First-principles data

* C₁₈H₁₂Br₄ (No. 2): HSE06+D3 maximum first-shell H–neighbour separation r_max 1.087 Å
* Sn₃SrBa₂O₉ (No. 65): PBE0 calculated bandgap energy 3.38 eV
* RhCo (Pm-3m): DFT (r2SCAN) (remark: doubtful: it includes the strain energy of another functional's geometry) formation energy from the elements -0.01 eV per atom
* ordered K₀.₅Na₀.₅AlGe (No. 99), at 2 GPa: optB86b-vdW volume per atom 22.4 Å3/atom